Simulation summary

DFT (r2SCAN) run on RbKScSbTe4 (P2/m) finished: mean K–neighbor distance (6 nearest neighbors) = 3.627 Å, mean Rb–neighbor distance (6 nearest neighbors) = 3.564 Å